Calculated properties

## CsPo in P6$_{3}$/mmc, (11$\bar{2}$0) slab, 6.2-Å-thick slab
GGA-PBEsol results
γ$_{surf}$: 0.19 J m-2

## Ni-Cu-Al compound NiCuAl$_{2}$ in R3m
EAM (force field) results
remark: doubtful: it relaxed to a cell whose proportions differ from the given one's by over 8%
elastic stiffness constant C$_{44}$: 30.78 GPa
Poisson's ratio from the Hill-averaged bulk and shear moduli: 0.336
polycrystalline P-wave velocity: 4.826 km/s
polycrystalline transverse sound velocity: 2.401 km/s
Debye temperature Θ$_{D}$ from the average sound velocity: 331.9 K

## Hf5C3Sn2 in P-1, neutral Sn-on-Hf antisite (site 2 of 3), 30-atom cell
GGA-PBEsol results
DOS within ~0.4 eV of E$_{F}$: 0.302 states/eV per atom

## Mo3VTe8 in Imm2
PBEsol+DMFT results
max. long-lived d moment (PM state): 0.628 Bohr magnetons
maximum equal-time d-shell moment: 2.000 Bohr magnetons

## gallium titanium oxide Ga$_{2}$Ti$_{2}$O$_{7}$ in P2$_{1}$/c, substitutional cadmium on the gallium site (CdGa), 1 in every 8 substituted
r2SCAN+D3(BJ) results
total spin moment per cell: 1 Bohr magnetons
highest spin moment of any atom: 0.698 Bohr magnetons

## SrIrZn2 in R-3m, (11-20) surface, 10.7 Å film
OFR2 results
WF: 3.49 eV

## Ca-Mg-La compound Ca$_{2}$Mg$_{3}$La in P4/mmm
HSEsol results
DOS within ~0.4 eV of E$_{F}$: 0.805 states/eV per atom

## titanium tantalum aluminum carbide Ti$_{3}$Ta$_{2}$Al$_{2}$C$_{3}$ in R3m, neutral carbon vacancy (VC) (site 3 of 3), periodic cell with 40 atoms
r2SCAN meta-GGA results
average nearest-neighbor outward relaxation at the defect site: 0.045 Å
maximum host-atom displacement: 0.071 Å

## iron silicide FeSi in Pm$\bar{3}$m, (1 1 0) slab, 13.5-Å-thick slab
r2SCAN+rVV10 results
WF: 5.04 eV

## magnesium cadmium zinc sulfide Mg$_{2}$CdZnS$_{4}$ in I$\bar{4}$2m, substitutional silver on the cadmium site (AgCd), 1 in every 5 substituted
r2SCAN meta-GGA results
total spin moment per cell: 1 Bohr magnetons
highest spin moment of any atom: 0.223 Bohr magnetons

## triclinic ordered BeSn0.5Si0.5Sb1.5As0.5 in P1
r2SCAN meta-GGA results
harmonic average of the effective mass of holes over crystal directions: 0.160 m_0
shear modulus (VRH average): 41.29 GPa
modulus of elasticity (Hill average): 100.9 GPa
formation energy referenced to the I$\bar{4}$ phases of Be$_{2}$SnSiAs$_{4}$ and Be$_{2}$SnSiSb$_{4}$: 17.21 meV atom⁻¹
Poisson's ratio from the Hill-averaged bulk and shear moduli: 0.222
polycrystalline P-wave velocity: 4.787 km/s

## silver gold vanadium sulfide Ag$_{2}$AuVS$_{4}$ in I$\bar{4}$2m, (1 0 0) slab, 8.3-Å-thick slab
GGA-PBEsol results
ionization potential (IP): 5.70 eV

## InAl4PAs4 in Imm2, Ga substituting for Al (site 2 of 4), 1 in 20
PBEsol+D3(BJ) results
computed largest E$_{g}$ near the Fermi energy: 1.192 eV
computed E$_{gap}$ (HOMO-LUMO): 1.192 eV

## zirconium aluminum nitride Zr$_{4}$AlN$_{2}$ in Cmcm, substitutional chlorine on the nitrogen site (ClN), 1 in every 8 substituted
DFT-LDA results
DOS within ~0.4 eV of E$_{F}$: 0.458 states/eV per atom

## tantalum titanium carbide Ta$_{5}$Ti$_{3}$C$_{8}$ in C222
r2SCAN+D3(BJ)-ATM+SOC results
DOS within ~0.4 eV of E$_{F}$: 0.289 states/eV per atom

## 1T-NbSe$_{2}$, substitutional rhenium on the niobium site (ReNb), 1 in every 9 substituted
HSE06 hybrid DFT results
DOS within ~0.4 eV of E$_{F}$: 0.336 states/eV per atom

## Hf-Ru-Pd compound Hf$_{3}$Ru$_{2}$Pd, (101) slab, roughly 12 Å in thickness, corresponding to a {310} face of the cubic parent
GGA-PBEsol results
DOS within ~0.2 eV of E$_{F}$: 0.678 states/eV per atom

## D022 NbAl$_{3}$
MS-B86bl results
DOS within ~0.4 eV of E$_{F}$: 0.169 states/eV per atom

## RuCoCu2Al6 in P3m1, (11-20) surface, 4.1 Å film
r2SCAN meta-GGA results
WF: 4.49 eV

## Mo-Al compound MoAl in Fd$\bar{3}$m, (0 0 1) slab, 7.7-Å-thick slab
GGA-PBEsol results
computed band gap: 0.00 eV

## Pd-Au-In compound PdAuIn$_{2}$ in P$\bar{3}$m1, (10$\bar{1}$0) slab, 14.5-Å-thick slab
BLYP results
computed band gap: 0.00 eV

## Pd-Cu-Ga compound Pd$_{7}$Cu$_{4}$Ga in P$\bar{3}$m1, substitutional platinum on the palladium site (PtPd) (next to 6 Cu and 8 Pd), 1 in every 21 substituted
HSE12 results
DOS within ~0.4 eV of E$_{F}$: 0.251 states/eV per atom

## CoCu4 in R-3m
MEAM (force field) results
remark: without LO-TO splitting
maximum zone-center phonon frequency (no LO-TO splitting): 226 cm⁻¹

## hafnium tantalum niobium carbide Hf$_{2}$TaNbC$_{4}$ in R$\bar{3}$m, neutral hafnium vacancy (VHf), periodic cell with 32 atoms
r2SCAN meta-GGA results
DOS within ~0.4 eV of E$_{F}$: 0.219 states/eV per atom

## sodium rhodium sulfide NaRhS$_{2}$ in P$\bar{3}$m1, (11$\bar{2}$0) slab, 9.0-Å-thick slab
DFT-LDA results
remark: doubtful: it includes the strain energy of another functional's geometry
γ$_{surf}$: 1.20 J m-2

## delta-Pd$_{2}$Al$_{3}$ in P$\bar{3}$m1, substitutional lead on the aluminum site (PbAl) (11-fold site), 1 in every 27 substituted
GGA-PBEsol results
DOS within ~0.4 eV of E$_{F}$: 0.242 states/eV per atom

## Mo-Cr-Ir compound Mo$_{2}$CrIr$_{5}$ in Amm2, neutral chromium vacancy (VCr), supercell size: 32 atoms, reference: pure elements
HSE06 hybrid DFT results
remark: doubtful: it includes the strain energy of another functional's geometry
E$_{f}$: 1.57 eV

## Ta-W-Mo compound Ta$_{3}$W$_{3}$Mo$_{2}$ in Amm2
HSE06 hybrid DFT results
DOS within ~0.4 eV of E$_{F}$: 0.516 states/eV per atom

## K$_{2}$CdGeSe$_{4}$ in I$\bar{4}$2m, (1 0 0) slab, 7.9-Å-thick slab
HSE06 hybrid DFT results
γ$_{surf}$: 0.18 J m-2

## Rh2CoAl in P3m1, (11-20) surface, 5.4 Å film
r2SCAN meta-GGA results
γ$_{surf}$: 2.13 J m-2

## D88 V$_{5}$Si$_{3}$, substitutional niobium on the vanadium site (Nb$_{V}$) (15-fold site), 1 in every 20 substituted
r2SCAN meta-GGA results
remark: doubtful: two programs disagree under PBEsol
total spin moment per cell: 0.620 Bohr magnetons

## Mo5Ge3C in P63/mcm, W substituting for Mo (8-fold site), 1 in 20
HSE06 hybrid DFT results
DOS within ~0.4 eV of E$_{F}$: 0.504 states/eV per atom